{"formula": "Cu(001)/Ta₃N₅(110)", "xc": "r2SCAN+rVV10", "separation between the metal and substrate slabs [Å]": 1.64}
{"formula": "Os(0001)/corundum-type In₂O₃(011̄2)", "xc": "r2SCAN+rVV10", "separation between the metal and substrate slabs [Å]": 1.93}
{"formula": "Nb(110)/NaCl(001)", "xc": "r2SCAN+rVV10", "separation between the metal and substrate slabs [Å]": 2.98}
{"formula": "Ni(001) on LaScO3(100) (orthorhombic perovskite structure)", "xc": "r2SCAN+rVV10", "separation between the metal and substrate slabs [Å]": 1.55}
{"formula": "Sn(100)/LiNbO₃(112̄0)", "xc": "r2SCAN+rVV10", "separation between the metal and substrate slabs [Å]": 2.31}
{"formula": "Al(111) on HfO2(−111) (baddeleyite structure)", "xc": "r2SCAN+rVV10", "separation between the metal and substrate slabs [Å]": 1.88}
{"formula": "RuAl(110) on PbWO4(001) (scheelite structure)", "xc": "r2SCAN+rVV10", "separation between the metal and substrate slabs [Å]": 1.40}
{"formula": "Bi(0001)/corundum-type Al₂O₃(112̄0)", "xc": "r2SCAN+rVV10", "separation between the metal and substrate slabs [Å]": 2.58}
{"formula": "Rh(111) on PbF2(111) (fluorite structure)", "xc": "r2SCAN+rVV10", "separation between the metal and substrate slabs [Å]": 2.22}
{"formula": "Nb(110)/CaO(001)", "xc": "r2SCAN+rVV10", "separation between the metal and substrate slabs [Å]": 2.56}
{"formula": "Zn(0001)/YAlO₃(001)", "xc": "r2SCAN+rVV10", "separation between the metal and substrate slabs [Å]": 2.39}
{"formula": "Zn(0001)/B₂O₃(011̄1)", "xc": "r2SCAN+rVV10", "separation between the metal and substrate slabs [Å]": 2.84}
{"formula": "Pb(111)/corundum-type Al₂O₃(0001)", "xc": "r2SCAN+rVV10", "separation between the metal and substrate slabs [Å]": 2.53}
{"formula": "Ni(001) on ZrO2(111) (baddeleyite structure)", "xc": "r2SCAN+rVV10", "separation between the metal and substrate slabs [Å]": 1.43}
{"formula": "W(110)/Hf-ended SrHfO₃(101)", "xc": "r2SCAN+rVV10", "separation between the metal and substrate slabs [Å]": 1.79}
{"formula": "Ni(111)/Ti₂N(111)", "xc": "r2SCAN+rVV10", "separation between the metal and substrate slabs [Å]": 1.98}
{"formula": "Pt₃Sn(111)/AlF₃(011̄2)", "xc": "r2SCAN+rVV10", "separation between the metal and substrate slabs [Å]": 2.41}
{"formula": "Au(111)/WO₃(001)", "xc": "r2SCAN+rVV10", "separation between the metal and substrate slabs [Å]": 2.21}
{"formula": "Be(0001) on ZrO2(110) (polar orthorhombic hafnia structure)", "xc": "r2SCAN+rVV10", "separation between the metal and substrate slabs [Å]": 1.50}
{"formula": "AgMg(110) on SiC(10−10) (4H structure)", "xc": "r2SCAN+rVV10", "separation between the metal and substrate slabs [Å]": 1.76}
{"formula": "Sc(0001)/bixbyite-type In₂O₃(110)", "xc": "r2SCAN+rVV10", "remark": "the interface didn't stay intact", "separation between the metal and substrate slabs [Å]": -1.37}
{"formula": "Co(0001) on Mo2N(001) (anti-anatase structure)", "xc": "r2SCAN+rVV10", "separation between the metal and substrate slabs [Å]": 2.14}
{"formula": "Be(0001)/MgO(110)", "xc": "r2SCAN+rVV10", "separation between the metal and substrate slabs [Å]": 2.17}
{"formula": "Ni(001)/PbWO₄(101)", "xc": "r2SCAN+rVV10", "separation between the metal and substrate slabs [Å]": 1.94}
{"formula": "Ag(001) on BaF2(110) (fluorite structure)", "xc": "r2SCAN+rVV10", "separation between the metal and substrate slabs [Å]": 2.86}
{"formula": "Mo(110) on Y2O3(110) (bixbyite structure)", "xc": "r2SCAN+rVV10", "separation between the metal and substrate slabs [Å]": 2.31}
{"formula": "Mo(110)/LiNbO₃(112̄0)", "xc": "r2SCAN+rVV10", "separation between the metal and substrate slabs [Å]": 1.42}
{"formula": "Au(111)/baddeleyite-type HfO₂(001)", "xc": "r2SCAN+rVV10", "separation between the metal and substrate slabs [Å]": 2.07}
{"formula": "Hf(0001)/MgO(001)", "xc": "r2SCAN+rVV10", "separation between the metal and substrate slabs [Å]": 2.57}
{"formula": "Pd(111) on Mg2SiO4(100) (olivine structure)", "xc": "r2SCAN+rVV10", "separation between the metal and substrate slabs [Å]": 2.11}
{"formula": "CuAu(101)/BaO(001)", "xc": "r2SCAN+rVV10", "separation between the metal and substrate slabs [Å]": 2.64}
{"formula": "Co(0001)/TiO2-ended SrTiO₃(001)", "xc": "r2SCAN+rVV10", "separation between the metal and substrate slabs [Å]": 1.86}